DFT results

| compound | case | method | result |
|---|---|---|---|
| product complex of the gas-phase ligand exchange Ru(acac)3 + BH3 → RuH(acac)2 + BH2OC(CH3)(CHC(CH3)(O)) | doublet; acac: acetylacetonate | ωB97X-D3(BJ) | Ru-O distance (bond that the reaction breaks) 4.40 Å; Ru-O Mayer bond order (bond that the reaction breaks) 0.00; B-H distance (bond that the reaction breaks) 4.47 Å; B-H Mayer bond order (bond that the reaction breaks) 0.00; Ru-H distance (bond that the reaction forms) 1.52 Å; Ru-H Mayer bond order (bond that the reaction forms) 0.99 |
| gas-phase ligand exchange Ru(acac)2(CO)2 + AlCl3 → Ru(acac)Cl(CO)2 + Al(acac)Cl2 | acac: acetylacetonate | ωB97X-D3(BJ) | Ru-O distance (reacting bond in the first reactant) 2.05 Å; Ru-O Mayer bond order (reacting bond in the first reactant) 0.96; Hirshfeld charge on the Ru in the first reactant 0.45 e; Al-Cl distance (reacting bond in the second reactant) 2.07 Å; Al-Cl Mayer bond order (reacting bond in the second reactant) 1.27; Hirshfeld charge on the Al in the second reactant 0.54 e |
| the gas-phase protolysis RuCl2(CO)3 + HCOOH → Ru(HCOO)Cl(CO)3 + HCl | - | ωB97X-D3(BJ) | Ru-O distance (new bond in the first product) 2.13 Å; Ru-O Mayer bond order (new bond in the first product) 0.94; Hirshfeld charge on the Ru in the first product 0.41 e; H-Cl distance (new bond in the second product) 1.28 Å; H-Cl Mayer bond order (new bond in the second product) 0.99 |